Simulation summary

r2SCAN+rVV10 predicts that the (100) CaFe2O4-type BaDy2S4 surface (top layer Ba, then S) has an outer atoms move out from slab middle (Ba) of -0.30 Å.

r2SCAN predicts that the (010) Ti4GaC2 surface [Cmcm, no. 63] (top layer half a layer of Ti, then Ti) has an outer atoms move out from slab middle (Ti) of -0.28 Å.